WF3 (C2/m), +2.4% biaxial strain in (001), no Poisson relaxation / rVV10 / E_strain 13.11 meV per atom / average in-plane normal stress (+ tensile, − compressive) 6.738 GPa
Li3N (Pm-3m), uniaxial strain ∥ [001]: +1% / r2SCAN / E_strain 0.056 meV per atom / tension-positive uniaxial stress 0.984 GPa
monoclinic GaTe (C2/m), +1.5% uniaxial strain along [010] / rVV10 / E_strain 1.134 meV per atom / tension-positive uniaxial stress 0.763 GPa
RuGa2 (Fddd), +2% biaxial strain in the (100) plane, other dimensions held / PET-OMAD-S (machine-learned potential) / E_strain 13.52 meV per atom / average in-plane normal stress (+ tensile, − compressive) 7.431 GPa
Rh2Ta (Cmmm), +1.6% biaxial strain in (001), no Poisson relaxation / PET-OMAD-S (machine-learned potential) / E_strain 12.68 meV per atom / average in-plane normal stress (+ tensile, − compressive) 8.380 GPa
Al3PAs2 (P3m1), +2% uniaxial strain along [1-100] / PBEsol / E_strain 2.994 meV per atom / tension-positive uniaxial stress 2.205 GPa
1T-PtS2 (P-3m1), (10-10) plane strained biaxially by +3% / GFN1-xTB (tight binding) / E_strain -26.85 meV per atom / average in-plane normal stress (+ tensile, − compressive) 4.984 GPa
Zn3CdSe4 (P-4m2), +1.5% biaxial strain in (110), no Poisson relaxation / r2SCAN / E_strain 4.411 meV per atom / average in-plane normal stress (+ tensile, − compressive) 1.885 GPa
GaIn4AsSb4 (Imm2), +2.4% biaxial strain in (001), no Poisson relaxation / PET-OMat-S (machine-learned potential) / E_strain 10.09 meV per atom / average in-plane normal stress (+ tensile, − compressive) 1.903 GPa
Ba4Se3Te (I4/mmm), ε = +1% along [110], all other strain components zero / PET-MAD-S 1.6+D3(BJ) (machine-learned potential) / E_strain 0.832 meV per atom / tension-positive uniaxial stress 0.676 GPa
Ag2SrBaP2 (P-3m1), (0001) plane strained biaxially by -2.4% / N12 / E_strain 14.31 meV per atom / average in-plane normal stress (+ tensile, − compressive) -4.066 GPa
isokite (MgCaPO4F), sheared by +1.12% between the [100] and [010] axes / MACE-MPA-0 (machine-learned potential) / E_strain -0.290 meV per atom / shear stress σs 0.188 GPa